Simulation summary

At the r²SCAN level, FePd5 in Cmmm shows a rigidity modulus of 66 GPa and a Young's modulus of 177 GPa.
According to HSE, Bi5 La1 O9 in Cm, monoclinic has a calculated E$_{gap}$ of 2.66 eV.
According to r²SCAN, LiPtH3 in Pm-3m has a rigidity modulus of 39 GPa and a Young's modulus of 104 GPa.
At the r2SCAN+rVV10 level, B10 F12(001) in I4$_1$/a, tetragonal shows a surface energy γ of 0.14 J/m2.
According to r2SCAN+rVV10, Ni1 Sn1 Tm1(100) in Pnma, orthorhombic (spin-unpolarized) has an E$_{vac}$ − E$_F$ of 2.85 eV.
At the LDA level, In4 Ni4 Sr3 in I$\bar{4}$3m, cubic shows a volumetric mass density of 6.84 g/cm3, an energy relative to the most stable decomposition products of -4 meV per atom and a DOS at E$_F$ of 0.63 per eV per atom.
According to HSE, Ni5 O8 in R$\bar{3}$m, rhombohedral has a Young's modulus calculated with HSE06 of 196 GPa, a HSE06 shear modulus G of 78 GPa and a K$_0$ of 133.7 GPa.
At the r2SCAN+U level, O7 Sr3 Ti1 V1 in I4mm, tetragonal (remark: the magnetic order is undecided) shows a maximum local magnetic moment of 0.76 Bohr magnetons and a μ$_{0M}$ of 0.00 T.
At the r²SCAN level, Cu2 Mn1 Sn1(331) in Fm$\bar{3}$m, cubic shows a surface energy γ of 1.04 J/m2.
At the r²SCAN level, wolframite-type ScTaO$_4$ shows a formation enthalpy of -3.49 eV per atom.
According to r2SCAN+rVV10, Ba1 Bi2 In1 Li1 in I$\bar{4}$m2, tetragonal has a net magnetization of 0.00 μB/atom.
At the r2SCANh level, KCo2Se3 in Cmcm (remark: the magnetic order is undecided) shows a maximum local magnetic moment of 2.32 Bohr magnetons, a μ$_{0M}$ of 0.00 T and an energy by which FM order is favored over the best competing order of -47 meV per magnetic atom.